We ran r2SCAN+rVV10 on a free-standing 2D crystal of Ge₂SnF₈ and found that its ionization energy is 7.4 eV.